Computed values

Crystal  Space group  Case  Method  Strain energy per atom [meV/atom]  Average in-plane stress (tensile positive) [GPa]
sodium cadmium orthophosphate  I4̄, no. 82  (100) plane strained biaxially by -1.5%  PBEsol  1.533  -1.069